Nb2CN (space group R-3m, rhombohedral) was studied in PBEsol, where its cell length a equals 3.128 angstrom, its unit-cell parameter c equals 15.33 angstrom, its D_calc equals 8.122 g/cm³, its nearest-neighbor distance averaged over all atoms equals 2.188 angstrom, its minimum distance from N to its nearest neighbors equals 2.265 angstrom and its first-shell N bond distance (max.) equals 2.265 angstrom.
Within MACE-MPA-0 (machine-learned potential), Pt2VSi3 (space group Pmc21, orthorhombic) ((001) in-plane biaxial strain of +3%) is found to have a strain energy of 22.57 meV atom⁻¹ and a direction-averaged in-plane stress σ_ip (positive for tension) of 7.835 GPa.
Cd5S3Se2 (space group R3m) (at 2 GPa) was studied in PET-OMat-S (machine-learned potential), where its V/N equals 26.6 Å³ per atom.
Within HSE06@PBE, Mg2HfSnO6 (space group I4/m) is found to have a calculated bandgap of 3.84 eV.
Within TPSS, gamma-CuTi-type AgTi ([100] axis strained uniaxially by +1.5%) is found to have a calculated bandgap of 0.00 eV.
Within PBE+D3(BJ), ZrSSe (space group P3m1, trigonal) (remark: doubtful) is found to have a C11 of 124.0 GPa.
Co6Cu (space group Cmcm, orthorhombic) was studied in PBEsol, where its average DOS within approximately ±0.4 eV of the Fermi level equals 1.078 states/eV per atom, its spin polarization near E_F equals -66.99 % and its maximum spin magnetic moment on a single atom equals 1.647 μ_B.
Within GFN1-xTB (tight binding), AlIn2P3 (space group P3m1, trigonal) ([0001] axis strained uniaxially by -1.6%) is found to have a strain energy of 1.693 meV atom⁻¹ and a uniaxial stress (tension positive) of -1.354 GPa.
A 2D form of GeSb2Se2Te2 (uniaxial Δa/a_0 = +1.5% at fixed transverse dimensions, with a the shortest lattice vector) was studied in r2SCAN+SOC (remark: doubtful), where its conduction band minimum below the vacuum level equals 5.88 eV.
HfZr2N3 (space group P-3m1) was studied in PBEsol, where its bulk resistivity × MFP, basal plane equals 6.976 10⁻¹⁶ Ω m², its ρ_0 × λ (∥ c) equals 7.958 10⁻¹⁶ Ω m², its ν_VRH equals 0.249, its speed of sound (longitudinal, polycrystalline) equals 7.202 km/s, its v_t (polycrystal) equals 4.162 km/s and its Θ_D (elastic) equals 606.8 K.
Within r²SCAN, TaHf2Si3C6 (space group P3m1) (remark: doubtful: the average over energy may be far from the value at the Fermi level itself, and can even change the other way) is found to have an average DOS within approximately ±0.4 eV of the Fermi level of 0.165 states/eV per atom.
Within PBE, ordered Cu2Sn0.5Si0.5O4 (space group P2/m, monoclinic) ((001) in-plane biaxial strain of -3%) is found to have a first-shell Sn bond distance (max.) of 2.227 angstrom and a strain perpendicular to the (001) plane of 2.506 %.
NaTiNCl (space group R3m) was studied in PBEsol, where its D_calc equals 3.427 g/cm³, its nearest-neighbor distance averaged over all atoms equals 2.308 angstrom, its cell length a equals 3.243 angstrom, its unit-cell parameter c equals 19.20 angstrom and its mean distance d_avg of the 15 nearest atoms from the Cl site equals 3.037 angstrom.
ScBN2 (space group Pmn21, orthorhombic) was studied in PBEsol, where its electron band mass equals 0.71 m_0.
H4MnO2BrCl (space group Cm, monoclinic) ([010] axis strained uniaxially by +0.5%) was studied in PBE (remark: doubtful), where its electron band mass equals 2.57 m_0.
Li2BiSbO6 (space group P4/m) (at 6 GPa) was studied in optB88-vdW, where its V/N equals 12.3 Å³ per atom.
Within PBE, B3 zinc oxide ((111) in-plane biaxial strain of -1.5%) is found to have a frequency of the lowest Γ-point optical mode (negative values denote imaginary frequencies) of 372.4 cm^-1.
Within GW (G₀W₀@PBE), magnesium telluride (MgTe) (space group P63/mmc, hexagonal) (external pressure of 6 GPa) is found to have a calculated minimum direct energy gap of 1.698 eV. In experiments on MgTe (zincblende, F-43m) at ambient pressure, the band gap is 3.4 eV (direct, low temperature).
Within HSE06@PBE, anatase-type SnO2 (space group I41/amd) (-4.5% biaxial strain in the (100) plane, other dimensions held) is found to have a calculated bandgap of 4.13 eV. In the lab, unstrained SnO2 (rutile, P42/mnm) shows a band gap of 3.59 eV (direct forbidden).
Within LAK, Ruddlesden-Popper Sr3Mo2O7 (space group I4/mmm) is found to have an average DOS within approximately ±0.4 eV of the Fermi level of 0.379 states/eV per atom.
ordered ZrGe0.5Si0.5O4 (space group I-4, tetragonal) ((110) in-plane biaxial strain of +1.5%) was studied in PBEsol, where its strain energy equals 5.070 meV atom⁻¹ and its direction-averaged in-plane stress σ_ip (positive for tension) equals 5.280 GPa.
Hg3SeTe2 (space group P3m1, trigonal) was studied in PBEsol, where its V/N equals 32.6 Å³ per atom.
Within PBE, InCo2Sb (space group P21, monoclinic) is found to have an average DOS within approximately ±0.2 eV of the Fermi level of 0.945 states/eV per atom, a spin polarization near E_F of -48.48 % and a maximum spin magnetic moment on a single atom of 0.822 μ_B.
Ga3Al2Sb3Bi2 (space group R3m) was studied in PBEsol, where its enthalpy of formation equals -0.02 eV atom⁻¹.